First-principles data

Task: estimate the PBEsol on HSE06 geometries result for the Ge_Si–Fe_i center in Si (elemental silicon) (charge +1, spin 3/2, about Cs symmetry, nucleus: Si with 4 Si at 2.36 to 2.43 Å and 1 Fe at 2.68 Å, 2.68 Å from the atom with the most spin).
Answer: spin-up minus spin-down electron count in the atom's Voronoi cell 0.012 electrons